According to r2SCAN+rVV10, the reaction O-GeF3* + H2O → O-GeF2(OH)* + HF (co-reactant's ligand exchange; following O-H* + GeF4 → O-GeF3* + HF; the grafted Ge is bonded to one O of the surface) on α-cristobalite SiO₂(101) at a hydroxyl coverage of 4.9 nm⁻² (one OH per silanol Si) (in-plane supercell area of 1.63 nm²) has a calculated gap of the thin slab with its surface states (before the step) of 5.58 eV, a calculated gap of the thin slab with its surface states (at the transition state) of 6.48 eV and a calculated gap of the thin slab with its surface states (after the step, with any gaseous product gone) of 6.08 eV.

At the HSE06-D3(BJ)//r2SCAN+rVV10 level, a neutral P atom on Si's site in clean Si(001)-2×1, strained by +1.5% in its plane (in-plane supercell area of 2.44 nm²) (remark: its k-points omit Γ, so the gap may be too wide; the reference's carrier lies at the surface, so it depends on that one's depth) shows a calculated gap of the thin slab with its surface states (with P in the top atomic layer) of 0.79 eV, a highest occupied level of the slab (with P in the top atomic layer, relative to vacuum) of -5.41 eV and a lowest unoccupied level of the slab (with P in the top atomic layer, relative to vacuum) of -4.62 eV.